compound	symmetry	system	method	remark	result
Co	Fm-3m	free-standing 1.21 nm thick (100) film, 7 atomic layers	RPBE on rescaled PBEsol geometries	-	N(EF) 1.09 states/(eV atom)
homogeneous gas-phase silylation step Co(CH2CHCH2)(CO)3 + SiH4 → Co(SiH3)(CO)3 + CH3CHCH2	-	-	ωB97X-D3(BJ)	-	entropy change of the reaction at 298 K and 1 bar 57.9 J/(mol K); change in zero-point energy on reaction 4.2 kJ mol⁻¹
NH2/NH-terminated amorphous Si3N4 (4.3 NH2/nm², 4.3 NH/nm²)	-	reaction APTES → C9H22NO3Si* + H* (by N-H scission, opening one of the surface's Si-N bonds; APTES = (3-aminopropyl)triethoxysilane), 1.16 nm² cell, gas at 10 Pa	transition-state theory on HSE06-D3(BJ)//r2SCAN+rVV10	r2SCAN+rVV10 missed its lab check on sticking probabilities; crowded by its periodic images; its edge-sharing tetrahedra may be unusually reactive; one patch of a glass that a learned potential made; the product can fall back, so it assumes a further step that takes 1 s; the slab has a lower form	log10 of the net rate per site in s⁻¹ at 150 °C, for this reaction in the absence of competing ones -2.2; log10 of the net rate per site in s⁻¹ at 250 °C, for this reaction in the absence of competing ones -4.1; log10 of the net rate per site in s⁻¹ at 350 °C, for this reaction in the absence of competing ones -6.0; log10 of the net rate per site in s⁻¹ at 450 °C, for this reaction in the absence of competing ones -7.3
the gas-phase reaction SiHMe(OEt)2 + H2O → SiMe(OH)(OEt)2 + H2	-	-	transition-state theory on ωB97M-V//PBE0-D3(BJ)	not checked against measurements; the barrier from the reactants' complex may be much higher	base-10 logarithm of the per-molecule reaction rate in s⁻¹ at 200 °C and p(co-reactant) = 100 Pa -12.7; base-10 logarithm of the per-molecule reaction rate in s⁻¹ at 300 °C and p(co-reactant) = 100 Pa -10.2; base-10 logarithm of the per-molecule reaction rate in s⁻¹ at 400 °C and p(co-reactant) = 100 Pa -8.4
amorphous SiO2 capacitor with TiN(001) electrodes and 1.7 excess O atoms per nm²	-	O atom (bonded to 2 Si at 1.64 to 1.67 Å with an angle of 94°; 4.2 Å into the amorphous SiO2 from the electrode's outer plane) in a stack	LAK ΔSCF on r2SCAN geometries	atoms' shifts narrowly missed their lab check; one small model of the interface; the oxide's binding energies are probably too high	BE(O 1s) from the Fermi level after calibration against a single measured line 532.65 eV
tetragonal ditungsten nitride (W2N)	I41/amd	randomly distributed substitutional Al on W sites, 6.2 per 100 lattice sites, or 9% of the W sites, atoms at rest, averaged over directions	LDA + Kubo-Greenwood on PBEsol geometries	not checked against measurements	ρ_res 93.6 uOhm cm; residual resistivity per unit defect concentration 15 μΩ cm per % of sites
antipolar Pbca-HfO2 with 6.25% of the host cations replaced by aluminum and 1.56% of the oxygen sites left vacant to compensate	-	clamped to the polar phase's (111) plane at -2% biaxial strain, in its own lowest orientation, one quasi-random Hf30Al2O63 cell	HSE06 on r2SCAN+rVV10 geometries	not checked against measurements; the polar phase is strongly distorted	ΔE relative to the polar Pca2_1 film 16.2 meV per formula unit
F at the Cu(111)/α-quartz SiO2(0001) coincidence interface with O-terminated SiO2	-	most stable interstitial site, one solute atom per 0.66 nm², matched at 4:1 surface cells, rotated by 0°, SiO2 strained by 2.8% and 2.8%	r2SCAN	not checked against measurements; an idealized interface, with no sites tried inside the SiO2	segregation energy relative to a substitutional site in bulk Cu (negative = favorable segregation) -2.06 eV
gaseous TeF⁺	-	triplet, cation of: tellurium monofluoride	ωB97M-V//ωB97X-D3(BJ)	the singlet is spin-contaminated, so the true gap is probably about twice this	singlet–triplet electronic energy gap (ES − ET) 0.32 eV
tetragonal moly disilicide (MoSi2)	I4/mmm	C11b structure, in uniaxial strain normal to (001), lateral lattice held	r2SCAN	-	smallest Christoffel matrix eigenvalue ρv² over all directions at 9% tensile strain 101.9 GPa
HF2⁻-mediated Ge–Si bond scission in the SiGe model cluster Ge(SiH3)2(OH)-SiH3 in water	-	3 further explicit waters, etchant at 1 mol/L, direct path with no adduct	B3LYP-D4/C-PCM	this method missed its lab check; a structure keeps a stray imaginary mode; ωB97M-V's barriers for Ge and SiGe are far above those from measured etch rates	Gibbs free energy rise ΔG (25 °C, between the two barrier-defining points of ωB97M-V) 166.9 kJ mol⁻¹
zinc blende AlN doped with 4.17% Lu on the cation sites	-	stress-free, one quasi-random Al46Lu2N48 cell	r2SCAN	not checked against measurements	lattice parameter a 4.401 Å